According to HSE06+D3(BJ)//r2SCAN+rVV10, a single Rh adatom on Si(100)-(2×1), with one NH2 and one H on each dimer, and every NH2 on the same side of the row (incl. any reaction with the surface) (remark: the same calculation in r2SCAN+rVV10 missed its lab check; may include a change of the surface itself; an atom lies within the surface; it reacts with the surface, and a lower structure may well be missing) has an energy gain on adsorption of an isolated atom, E(slab) + E(free atom) − E(adatom/slab) of 4.53 eV.